{"formula": "bare tetragonal SrTiO3(001), TiO2-ended", "case": "ordered monolayer of the sulfonic acid C4H10O3S (R-SO3H → RSO3* + H*, R = butyl, H* on a surface anion), grafting density 3.3 molecules/nm², 1 per simulation cell", "xc": "r²SCAN+rVV10 on rev-vdW-DF2 geometries", "remark": "not checked against measurements", "monolayer formation energy per molecule from the uncoated substrate and the vapor (negative values favorable) [eV]": -3.32}
{"formula": "clean (110)-oriented AlSb surface", "case": "reaction H2O(g) → OH* + H* (dissociative adsorption; OH goes to the Al atom and H to the Sb atom) at two bonded surface atoms (bare Al and bare Sb), in-plane supercell area 1.61 nm²", "xc": "r²SCAN+rVV10", "remark": "this method missed its lab check on barriers", "energy barrier measured from the adsorbed state [eV]": 1.12, "saddle-point energy relative to the separated reactants [eV]": -0.13, "reverse barrier [eV]": 0.83}
{"formula": "ordered In0.5Ga0.5As", "case": "recoiling In atom, CuAu-ordered ZB, knock-on atom with 4 As neighbours, 144-atom box at 0 K, near-[-1-1-1] recoil (≈3° off), 67° off the nearest bond, undeflected path passing 2.1 Å from the As atom 4.3 Å ahead, single 9.09 eV recoil run", "xc": "HSE06 on r²SCAN geometries", "remark": "not checked against measurements", "stored defect energy after relaxation [eV]": 5.01}
{"formula": "amorphous HfO2 with 6.7 F per nm²", "case": "surface Hf atom (bonded to 5 O and F, and to C of the adsorbate; 3.3 Å below the adsorbate-free surface's top heavy atom) beside intact adsorbed AlEt3, coverage 0.84 per nm²", "xc": "r²SCAN ΔSCF on r²SCAN+rVV10 geometries", "remark": "its lab check passed, but had no case like this; one small patch, and a learned potential made the glass; the surface is metastable, as it has a lower form; less sure for a transition metal in a compound", "Hf 4f7/2 relative binding energy (substrate line set to zero) [eV]": 0.72, "Hf 4f7/2 core-level shift excluding final-state screening, relative to the same line of the substrate [eV]": 0.85, "final-state contribution to the Hf 4f7/2 core-level shift relative to the substrate peak [eV]": -0.13}
{"formula": "uncovered (111) face of aluminum", "case": "band of the antisymmetric C-H stretch of CH3 bonded to Si (4 modes per cell) at the reacting site after the step SiMe3* → SiMe2* + Me* (earlier: SiMe3(NMe2) dissociates at its bond to NMe2), 1.1 nm² per periodic cell", "xc": "PBEsol", "remark": "the product may have lower forms", "average length of the bonds undergoing the stretching vibration [Å]": 1.105}
{"formula": "hydroxylated alpha-Al2O3 (0001) carrying 15.3 × 10¹⁴ bridging OH/cm²", "case": "band of the scissor of CH2 bonded to two C (mixed with the antisymmetric deformation of CH3 bonded to C; one mode per cell) at the reacting site after the step O-H* + Si(nPr)Cl3 → O-Si(nPr)Cl2* + HCl, 1.4 nm² per periodic cell", "xc": "r²SCAN+rVV10", "remark": "the product may have lower forms", "weight of the assigned motion in the band [%]": 50}
{"formula": "SiO2 layer on Si0.5Ge0.5(001) strained to match silicon in-plane", "case": "Si dangling bond (backed by two Si and one Ge, a centre of the Pb family) near the interface, 0.9 Å into the Si0.5Ge0.5 from interface 1, total charge 0, reaction: Si• + HF → Si-F + H", "xc": "RPBE", "remark": "one path at one site in one model; the released atom ends up bonded, not free; an end point may not be fully relaxed; more than one step, with one saddle converged; not checked against measurements", "apparent reaction barrier measured from the isolated neutral dangling bond and gaseous HF [eV]": 1.30}
{"formula": "4H-SiC", "case": "Al-for-C substitution, 4H polytype, Al on the hexagonal C site and relaxed off it, resembling an interstitial next to a vacancy, q = +3, 2 unpaired electrons, carrier scattering excluded, 1e20 defects/cm³", "xc": "r²SCAN + T-matrix and Boltzmann transport", "remark": "this method missed its lab check on dopants that give free carriers; the defect's scattering is probably a little low; leaves out scattering by the defect's spin or reorientation", "mean phonon-defect scattering rate τ⁻¹ at a frequency of 2 THz [ns⁻¹]": 1.2, "mean phonon-defect scattering rate τ⁻¹ at a frequency of 3 THz [ns⁻¹]": 8.9, "mean phonon-defect scattering rate τ⁻¹ at a frequency of 4 THz [ns⁻¹]": 60, "mean phonon-defect scattering rate τ⁻¹ at a frequency of 6 THz [ns⁻¹]": 300, "mean phonon-defect scattering rate τ⁻¹ at a frequency of 8 THz [ns⁻¹]": 210, "mean phonon-defect scattering rate τ⁻¹ at a frequency of 12 THz [ns⁻¹]": 190}
{"formula": "LiNbO3-type LiTaO3", "case": "Pd-for-Ta substitution, optimal growth conditions for doping, Pd at -0.08 eV and Ta at -8.51 eV on a chemical-potential scale where the pure elements are 0", "xc": "r²SCAN with HSE06 band edges", "remark": "an unsure finite-size correction; not checked against measurements", "defect formation energy of the -5 charge state for EF at the valence band edge [eV]": 21.19}
{"formula": "CoAl", "sg": "Pm-3m", "case": "Ar trapped at a vacancy of Co, Ar next to 8 Al and 6 Co", "xc": "PBEsol on rescaled r²SCAN geometries", "remark": "not checked against measurements; run without spin, though r2SCAN would give the crystal moments; the small cell strains the interstitial, raising its energy", "vacancy trapping energy of interstitial argon neglecting zero-point energy (positive when trapping is favorable) [eV]": 5.09, "trapping energy of interstitial argon at the vacancy (positive if trapping is favourable, including r2SCAN zero-point energy) [eV]": 5.12}
{"formula": "anatase-type TiO2 with 4 substitutional Sb and 1 vacancy, all on the Ti sublattice, per 12-formula-unit cell", "case": "most stable configuration found, cell and ions fully relaxed, P1 symmetry, ideal anatase axes (a ≤ b), single-domain response at fixed strain, T = 0 K", "xc": "r²SCAN+rVV10 with PBEsol's Born charges and ε∞", "remark": "this method missed its lab check", "orientationally averaged static dielectric constant": 20.1, "εa(0)": 24.4, "static εr along b": 20.3, "static permittivity εc": 15.7}
{"formula": "free-standing rs-AlN(110) (bulk space group Fm-3m, thickness of 10 cation layers)", "case": "2 adsorbed H2O per face in a 2×2 cell (46 Å²)", "xc": "one-shot HSE06 on r²SCAN+rVV10 orbitals and geometries", "remark": "the same calculation in r2SCAN+rVV10 missed its lab check", "γ_surf (mean of both faces, relative to the crystal and free H2O at 0 K) [J/m2]": 0.43, "average adsorption energy E_ads per H2O molecule, referenced to the clean slab (negative if favourable) [eV]": -4.445}
{"formula": "hexagonal GaN", "case": "P at an interstitial site, neutral charge state, 1 unpaired electron, defect concentration 1 × 10²⁰ cm⁻³", "xc": "HSE06 (partly with r²SCAN force constants) + T-matrix and Boltzmann transport", "remark": "the same calculation in r2SCAN missed its lab check; leaves out scattering by the defect's spin or reorientation; from a small supercell, whose images affect the defect strongly", "mean phonon-defect scattering rate τ⁻¹ at a frequency of 1 THz [ns⁻¹]": 0.19, "mean phonon-defect scattering rate τ⁻¹ at a frequency of 1.5 THz [ns⁻¹]": 1.1, "mean phonon-defect scattering rate τ⁻¹ at a frequency of 2 THz [ns⁻¹]": 4.5, "mean phonon-defect scattering rate τ⁻¹ at a frequency of 3 THz [ns⁻¹]": 66, "mean phonon-defect scattering rate τ⁻¹ at a frequency of 4 THz [ns⁻¹]": 140, "mean phonon-defect scattering rate τ⁻¹ at a frequency of 6 THz [ns⁻¹]": 91}
{"formula": "fluorinated TiO2 anatase (001) with on-top F at 4.7 per nm²", "case": "etch step *TiF + HF(g) → *TiF-F + H (on 1 O) (HF splitting its H-F bond), 1.28 nm² slab cell", "xc": "r²SCAN+rVV10", "equilibrium length of the newly formed Ti-F bond in the optimized product structure [Å]": 1.77}
{"formula": "Mo(N(CH3)2)4/Mo(321) with 5.4 nm⁻² of preadsorbed Si", "case": "slab cell with a surface area of 1.67 nm²", "xc": "optB88-vdW//rev-vdW-DF2", "remark": "the same calculation in rev-vdW-DF2 missed its lab check on clean surfaces", "surface binding energy of the adsorbate, Eb (negative if bound) [eV]": -1.42}
{"formula": "a-InGaZnO4 terminated by OH at an areal density of 6.9 nm⁻²", "case": "band of the Ga-O stretch of OH bonded to Ga (the lower in wavenumber of 2 such; one mode per cell) at the reacting site before the step O-H* + SiMe3(NMe2) → O-SiMe3* + HNMe2, 1.2 nm² per periodic cell", "xc": "PBEsol", "remark": "one small patch, and a learned potential made the glass", "average length of the bonds undergoing the stretching vibration [Å]": 1.829}
{"formula": "clean Rh(111) single-crystal surface", "case": "ordered monolayer of the thiol C6H6S (R-SH → RS* + ½ H2, R = phenyl), grafting density 3.22 molecules/nm², 1 per simulation cell", "xc": "r²SCAN+rVV10 on rev-vdW-DF2 geometries", "remark": "not checked against measurements", "monolayer formation energy per molecule from the uncoated substrate and the vapor (negative values favorable) [eV]": -2.61, "WF of the uncoated surface [eV]": 5.25}
{"formula": "bare Ge(100) p(2×2) surface with tilted dimers", "case": "C atom (bonded to 3 H and Pt; one of 3 alike) of intact adsorbed Pt(MeCp)Me3, coverage 0.78 × 10¹⁴ cm⁻²", "xc": "r²SCAN ΔSCF on r²SCAN+rVV10 geometries", "remark": "its lab check passed, but had no case like this; partly dissociated, with a bond stretched by over 18%; at best metastable, as a reacted form is lower", "C 1s BE (vs. E_vac of the adsorbate-free surface, one-point calibration to experiment) [eV]": 288.12}
{"formula": "monoclinic ZrO2", "sg": "P21/c", "case": "Ru on Zr's site, charge +1, spin 3/2, about C1 symmetry, nucleus: O with 1 Ru at 1.91 Å and 2 Zr at 2.26 to 2.27 Å, 1.91 Å from the atom with the most spin", "xc": "DD-PBE0 on HSE06 geometries", "isotropic ¹⁷O hyperfine constant A_iso [MHz]": -5.06, "anisotropic ¹⁷O hyperfine coupling constant b (A∥ = a + 2b) [MHz]": 6.90, "quadrupolar coupling constant χ of oxygen-17 [MHz]": -5.06, "spin-up minus spin-down electron count in the atom's Voronoi cell [electrons]": 0.224}
{"formula": "the gas-phase dissociative electron attachment e⁻ + Mo(NtBu)Cl → Mo(NtBu)⁻ + Cl", "xc": "CCSD(T)//ωB97X-D3(BJ)", "remark": "not checked against measurements; some of this molecule's thresholds have a large triples correction", "Eth (thermochemical, 0 K) [eV]": 4.18}
{"formula": "monoclinic Ga2O3", "case": "Cl-for-O substitution paired with a N-for-O substitution, charge +1, spin 1/2, on the O site with 3 Ga at a mean 1.91 Å and the O site with 3 Ga at a mean 1.87 Å, about C1 symmetry, nucleus: Ga with 3 O at 1.83 to 1.86 Å and 1 N at 1.89 Å, 1.89 Å from the atom with the most spin", "xc": "PBEsol on HSE06 geometries", "remark": "the isotropic part lacks core polarization", "isotropic hyperfine parameter a(⁶⁹Ga) [MHz]": -108, "dipolar hyperfine coupling T(⁶⁹Ga) (A∥ = A_iso + 2T) [MHz]": 2.70}
{"formula": "the aqueous cleavage of the Si-O bond of Si(OSiH3)3-OH (a cluster model of SiO2) by water (helped by F⁻)", "case": "3 further explicit waters, etchant at 1 mol/L, associative path", "xc": "LC-ωPBE-D3(BJ)/SMD//B3LYP-D4", "remark": "this method missed its lab check; the change with temperature is unreliable", "log10 of the reaction rate per bond in 1/s from the Eyring equation at 80 °C with 1 M etchant": 0.2}
{"formula": "2H-WSe2", "case": "P-for-Se substitution paired with a Re-for-W substitution, 2H polytype, at the measured lattice, charge 0, Cs symmetry, atom: the defect's P, with 1 Re and 2 W as neighbours", "xc": "r2SCAN", "ωE (stiffest axis, all other atoms clamped) [cm^-1]": 369, "middle principal Einstein frequency of the atom with the rest of the lattice held fixed [cm^-1]": 326, "single-atom vibrational frequency in the softest direction with all other atoms frozen [cm^-1]": 320}
{"formula": "CH3C(CH3)CH3 on the Al-terminated (100) surface of NiAl", "xc": "rev-vdW-DF2", "remark": "this method missed its lab check", "E_form using CH4 gas and H2 gas as references [eV]": 1.61}
{"formula": "gaseous YPhCl2", "case": "name: dichloro(phenyl)yttrium", "xc": "ωB97X-D3(BJ)", "zero-point energy [eV]": 2.507}
{"formula": "amorphous GaZnO_x (Ga/Zn = 1/2)", "case": "O atom (neighbours Ga at 1.87 Å (which has 4 O), Zn at 1.94 Å (4 O), Zn at 2.02 Å (4 O), Zn at 2.06 Å (4 O)), quenched, defect-free, sample ID 6, 1 eV broadening applied, energy calibrant: measured ZnO peak", "xc": "LAK with a full core hole on r²SCAN geometries", "remark": "such values missed their lab check; a learned potential made the glass", "O K-edge absorption onset at a cross section of 0.25 Mb [eV]": 532.76, "center of gravity of the O K-edge absorption from 528 to 548 eV [eV]": 538.54, "location of the 1st of 2 maxima in the O K-edge absorption cross-section [eV]": 535.0, "E_peak (O K-edge XAS, 2nd of 2 peaks) [eV]": 538.0}
{"formula": "zircon (ZrSiO4)", "case": "F-for-O substitution paired with a missing Si atom, charge 0, spin 1/2, about Cs symmetry, nucleus: Si with 4 O at 1.62 to 1.64 Å, 3.38 Å from the atom with the most spin", "xc": "HSE06", "remark": "the isotropic part lacks core polarization", "A_iso(²⁹Si) [MHz]": 0.18, "anisotropic part b of the silicon-29 hyperfine interaction (where A∥ = a + 2b) [MHz]": -0.38}
{"formula": "interstitial H in amorphous In-Si oxide (In:Si = 14:1)", "case": "152-atom sample no. 6", "xc": "HSE06 + transition-state theory with r²SCAN prefactors", "remark": "a learned potential made the glass; the activation energy is too high, to judge by measurements on In-Ga-Zn oxides", "Arrhenius activation energy of the defect diffusivity (q = +1, 100–400 °C) [eV]": 1.30, "log10 of the frequency factor D0 for diffusion in cm²/s, charge +1, 100–400 °C": -1.2}
{"formula": "adsorbed SiH3CH3 on Co/Si-terminated CoSi2(110)", "xc": "rev-vdW-DF2", "remark": "this method missed its lab check; some starts fell apart, so it may be short-lived", "surface binding energy of the adsorbate, Eb (negative if bound) [eV]": -0.30, "ΔEf (vs. CH4(g), SiH4(g), H2(g)) [eV]": -0.06}
{"formula": "c-BN", "case": "Zn-for-B substitution, charge 0, spin 1/2, about C3v symmetry, nucleus: B with 4 N at 1.56 to 1.57 Å, 2.78 Å from the atom with the most spin, mean of 3 alike", "xc": "HSE06", "remark": "in a test radical the isotropic part was over 25% off the all-electron value", "A(¹¹B) principal value (smallest in magnitude) [MHz]": -2.46, "¹¹B principal hyperfine component A2 (intermediate in magnitude) [MHz]": -3.78, "¹¹B hyperfine tensor eigenvalue of largest magnitude [MHz]": -4.35, "core spin-polarisation contribution to the ¹¹B Fermi contact term [MHz]": 0.37}
{"formula": "freestanding Hf0.5Zr0.5O2 membrane with (011) faces and 8 cation layers, derived from the polar oIII polymorph (Pca2_1)", "case": "polar axis [001], Hf planes alternating with Zr planes, NH-for-O substitution at a coverage of 1 per 37 Å² on each surface", "xc": "HSE06 on r²SCAN+rVV10 geometries", "remark": "not checked against measurements; it may have no barrier to the lower form; sensitive to the arrangement of H; only metastable", "electron potential energy in vacuum outside the positive polar surface minus that outside the negative one [eV]": -1.21}
{"formula": "SiOₓ glass (x = 1.75, simulated as Si40O70)", "case": "reaction Si-O + H2 → Si-H + H-O of one molecule with one Si-O bond, a single typical 1.62 Å bond between the attacked Si (bound to 4 O) and the leaving O (bound to 2 Si, bond angle 125°)", "xc": "r²SCAN on r²SCAN+rVV10 geometries", "remark": "not checked against measurements; the glass is a bond-switching model", "relative energy ΔE of the reactant complex (free gas + empty glass = 0) [eV]": 0.50}